When gaseous SnMe3(SiCl3) (name: trimethyl(trichlorosilyl)tin) is calculated with binary-encounter-Bethe (BEB) theory on G0W0 levels//ωB97X-D3(BJ) (remark: not checked against measurements), the electron energy at the ionization cross section maximum is 66 eV.
When gaseous PbS (name: lead monosulfide) is calculated with binary-encounter-Bethe (BEB) theory on G0W0 levels//ωB97X-D3(BJ) (remark: not checked against measurements; too low, as an outer core shell is left out), the electron energy at the ionization cross section maximum is 49 eV.
We ran binary-encounter-Bethe (BEB) theory on G0W0 levels//ωB97X-D3(BJ) on gaseous Te(NHMe)(NEtMe) (name: (ethylmethylamido)(methylamido)tellurium) (remark: not checked against measurements) and found that its electron energy at the ionization cross section maximum is 68 eV.
We ran binary-encounter-Bethe (BEB) theory on G0W0 levels//ωB97X-D3(BJ) on gaseous Ga(GeH3)Cl2 (name: dichloro(germyl)gallium) (remark: not checked against measurements) and found that its electron energy at the ionization cross section maximum is 66 eV.
We ran binary-encounter-Bethe (BEB) theory on G0W0 levels//ωB97X-D3(BJ) on gaseous PH2Et (name: ethylphosphine) (remark: not checked against measurements) and found that its electron energy at the ionization cross section maximum is 66 eV.
We ran binary-encounter-Bethe (BEB) theory on G0W0 levels//ωB97X-D3(BJ) on gaseous CH2ClCH2Cl (name: 1,2-dichloroethane) (remark: not checked against measurements) and found that its electron energy at the ionization cross section maximum is 71 eV.
When gaseous SbH2(NiPr2) (name: (diisopropylamido)dihydridoantimony) is calculated with binary-encounter-Bethe (BEB) theory on Hartree-Fock orbitals with an ωB97M-V threshold (remark: not checked against measurements), the electron energy at the ionization cross section maximum is 71 eV.
When gaseous GeH2Et2 (name: diethylgermane) is calculated with binary-encounter-Bethe (BEB) theory on G0W0 levels//ωB97X-D3(BJ) (remark: not checked against measurements), the electron energy at the ionization cross section maximum is 68 eV.
We ran binary-encounter-Bethe (BEB) theory on G0W0 levels//ωB97X-D3(BJ) on gaseous SiOBr2 (name: dibromooxosilicon) (remark: not checked against measurements) and found that its electron energy at the ionization cross section maximum is 70 eV.
We ran binary-encounter-Bethe (BEB) theory on G0W0 levels//ωB97X-D3(BJ) on gaseous SiH3(Me-amd) (name: (N,N'-dimethylacetamidinato)silane) (remark: not checked against measurements) and found that its electron energy at the ionization cross section maximum is 72 eV.
When gaseous Ge(SH) (name: (sulfanyl)germanium) is calculated with binary-encounter-Bethe (BEB) theory on G0W0 levels//ωB97X-D3(BJ) (remark: not checked against measurements), the electron energy at the ionization cross section maximum is 52 eV.
We ran binary-encounter-Bethe (BEB) theory on Hartree-Fock orbitals with an ωB97M-V threshold on gaseous MgCp2(NH3) (name: amminebis(cyclopentadienyl)magnesium) (remark: not checked against measurements) and found that its electron energy at the ionization cross section maximum is 70 eV.
We ran binary-encounter-Bethe (BEB) theory on G0W0 levels//ωB97X-D3(BJ) on gaseous SiHClBr (name: bromochlorosilyl radical) (remark: not checked against measurements) and found that its electron energy at the ionization cross section maximum is 62 eV.
We ran binary-encounter-Bethe (BEB) theory on G0W0 levels//ωB97X-D3(BJ) on gaseous C6H5Br (name: bromobenzene) (remark: not checked against measurements) and found that its electron energy at the ionization cross section maximum is 69 eV.
When gaseous Te(NEt2)(OH) (name: (diethylamido)(hydroxo)tellurium) is calculated with binary-encounter-Bethe (BEB) theory on Hartree-Fock orbitals with an ωB97M-V threshold (remark: not checked against measurements), the electron energy at the ionization cross section maximum is 74 eV.
When gaseous Ge(NCO)4 (name: tetrakis(isocyanato)germane) is calculated with binary-encounter-Bethe (BEB) theory on G0W0 levels//ωB97X-D3(BJ) (remark: not checked against measurements), the electron energy at the ionization cross section maximum is 92 eV.
When gaseous InH2Ph (name: dihydrido(phenyl)indium) is calculated with binary-encounter-Bethe (BEB) theory on G0W0 levels//ωB97X-D3(BJ) (remark: not checked against measurements), the electron energy at the ionization cross section maximum is 71 eV.
We ran binary-encounter-Bethe (BEB) theory on G0W0 levels//ωB97X-D3(BJ) on gaseous BMe3(NHMe2) (name: (dimethylamine)trimethylboron) (remark: not checked against measurements) and found that its electron energy at the ionization cross section maximum is 71 eV.
When gaseous (SiH2O)3 (name: cyclotrisiloxane) is calculated with binary-encounter-Bethe (BEB) theory on G0W0 levels//ωB97X-D3(BJ) (remark: not checked against measurements), the electron energy at the ionization cross section maximum is 78 eV.
When gaseous In(MeCp)Me (name: methyl(methylcyclopentadienyl)indium) is calculated with binary-encounter-Bethe (BEB) theory on G0W0 levels//ωB97X-D3(BJ) (remark: not checked against measurements), the electron energy at the ionization cross section maximum is 70 eV.
We ran binary-encounter-Bethe (BEB) theory on G0W0 levels//ωB97X-D3(BJ) on gaseous GeBr2 (name: dibromogermylene) (remark: not checked against measurements) and found that its electron energy at the ionization cross section maximum is 57 eV.
When gaseous BEt3 (name: triethylborane) is calculated with binary-encounter-Bethe (BEB) theory on G0W0 levels//ωB97X-D3(BJ) (remark: not checked against measurements), the electron energy at the ionization cross section maximum is 71 eV.